Task: estimate the r2SCAN+rVV10 on rescaled PBEsol geometries result for decohesion at a (100) layer of phosphorus atoms substituting for iron in Fe (iron) in Im-3m, no. 229 (3.22 P atoms/nm² (1 per 4 primitive surface cells), charge-neutral supercell, cleaved between atomic layers 1.39 Å apart) (remark: not checked against measurements).
Answer: peak traction (in rigid separation, estimated at PBEsol's peak opening) 31.0 GPa